gas-phase electron-impact dissociative ionization WHCl₃ + e⁻ → H⁺ + WCl₃ + 2e⁻; r2SCAN-D4//ωB97X-D3(BJ) (remark: not checked against measurements); Eth (thermochemical, 0 K) 16.48 eV
gas-phase dissociative ionization e⁻ + SiMe2(NHSiMe3) → SiMe(NHSiMe3) + CH3⁺ + 2 e⁻; r2SCAN-D4//ωB97X-D3(BJ) (remark: not checked against measurements); Eth (thermochemical, 0 K) 12.38 eV
the gas-phase ion-pair formation e⁻ + Ru(CO)2(N2) → Ru(CO)2⁻ + N2⁺ + e⁻; PBE0-D3(BJ)//ωB97X-D3(BJ) (remark: not checked against measurements); Eth (thermochemical, 0 K) 15.27 eV
reaction CH₂BrI(g) + e⁻ → CH₂Br⁺(g) + I⁻(g) + e⁻; ωB97M-V//ωB97X-D3(BJ) (remark: not checked against measurements); Eth (thermochemical, 0 K) 7.71 eV
gas-phase ion-pair formation e⁻ + PCl2(NHtBu) → PCl2⁻ + NHtBu⁺ (rearranged) + e⁻; B2GP-PLYP-D3(BJ)//ωB97X-D3(BJ) (remark: not checked against measurements); Eth (thermochemical, 0 K) 6.68 eV
gas-phase electron-impact dissociative ionization CFI₃ + e⁻ → I⁺ + CFI₂ + 2e⁻; r2SCAN-D4//ωB97X-D3(BJ); Eth (thermochemical, 0 K) 12.00 eV
gas-phase ion-pair formation e⁻ + PtMe3(OH) → PtMe2(OH)⁻ + CH3⁺ + e⁻; CCSD(T)//ωB97X-D3(BJ) (remark: not checked against measurements); Eth (thermochemical, 0 K) 9.60 eV
Co(OH)⁻ + F dissociation channel of electron attachment to an isolated CoF(OH) molecule; B2GP-PLYP-D3(BJ)//ωB97X-D3(BJ) (remark: not checked against measurements; an electronic state is unsure); Eth (thermochemical, 0 K) 4.27 eV